First-principles data

At the HSE06 hybrid DFT level, the point defect Y_La (6-fold site) in La₃NbO₇ [Pnma] (substituted fraction x = 1/12) shows a calculated width of the largest electronic gap close to E_F of 4.562 eV and a calculated energy of the lowest unoccupied state relative to the highest occupied state of 4.562 eV. As measured, undoped La3NbO7 (phase not stated) has a band gap of 3.9 eV (powder).
At the r2SCAN meta-GGA level, Au4AgIn3Bi2 [P3m1] shows a density of states within about 0.4 eV of the Fermi energy of 0.377 states/eV per atom.
According to r²SCAN+SOC, the point defect Pb_Rh in Ca₂Rh [Fm-3m] (substituted fraction x = 1/16) has a density of states within about 0.4 eV of the Fermi energy of 0.538 states/eV per atom.
At the RS-DDH level, HfSn₂SiO₈ [I-4m2] shows a calculated width of the largest electronic gap close to E_F of 4.914 eV and a calculated energy of the lowest unoccupied state relative to the highest occupied state of 4.914 eV.